Calculated properties

| formula | symmetry | functional | result |
|---|---|---|---|
| GdFeTeO6 | P-31c | HSE06 | theoretical least direct gap 3.89 eV; theoretical band gap with spin-orbit coupling 3.85 eV |
| hexagonal YIr3Cu2 | P6/mmm | r²SCAN | width of hyperbolic range 0.00 eV; mean interband ε2 from 800 to 2500 nm 62 |